Simulation summary

Ca3Al2Si4 in C2/m / r2SCAN meta-GGA / Fermi-level DOS projected onto Ca 3d orbitals (per eV per Ca atom): 0.066 / Fermi-level DOS projected onto Al 3p orbitals (per eV per Al atom): 0.010 / Fermi-level DOS projected onto Si 3p orbitals (per eV per Si atom): 0.060
AuHg₃Br in R3̄m, rhombohedral / r2SCAN+rVV10 / Fermi-level DOS projected onto Au 5d orbitals (per eV per Au atom): 0.051 / Fermi-level DOS projected onto Hg 5d orbitals (per eV per Hg atom): 0.004 / Fermi-level DOS projected onto Br 4p orbitals (per eV per Br atom): 0.073